DFT results

r²SCAN run on amorphous InGaZnO4 of low density (5.53 g/cm³), O atom (bonded to 2 Ga and 1 Zn; 3.20 Å from the defect) at an O vacancy holding one H (charge -1; as H on metal; the missing O was bonded to 4 In; nearest metals In at 1.9 Å, In at 2.0 Å, In at 2.5 Å, In at 2.7 Å and Ga at 3.6 Å) (remark: such values missed their lab check; a learned potential made the glass; metals trap two of the electrons, and in HSE06 such forms are almost never as stable as charge +1; includes a lasting rearrangement of the glass) finished: oxygen-17 quadrupolar coupling C_Q = 4.79 MHz, EFG tensor asymmetry = 0.55